Compound & Case & Method & Remark & Result \\
\hline
(101)-oriented α-cristobalite SiO$_{2}$ with a single-silanol surface concentration of 4.9 × 10¹⁴ cm⁻² & adsorbed product of the step O-SiH2(NEt2)* + H → O-SiH(NEt2)* + H2 (earlier: SiH2(NEt2)2 binds at O-H and loses NEt2 as HNEt2), coverage = 0.61/nm2 & r2SCAN on r2SCAN+rVV10 geometries & the product may have lower forms & shift of the vacuum level by the adsorbate (relative to the adsorbate-free surface) -0.49 eV \\
gaseous AuF & name: gold monofluoride & ωB97X-D3(BJ) & - & Au-F distance 1.952 Å \\